Computed values

interfacial diffusion of Mo at the Ru(0001)/TiN(111) coincidence interface with N-terminated TiN, commensurate 16:13 interface supercell, rotated 13.9°, TiN strained 0.3%/0.3% / DFT (r2SCAN) (remark: this method missed its lab check; an idealized interface) / energy of substitutional Mo relative to the lowest-energy Mo configuration there: 0.00 eV / energy of the Mo_Ru–V_Ru pair relative to the most stable Mo state there: 0.81 eV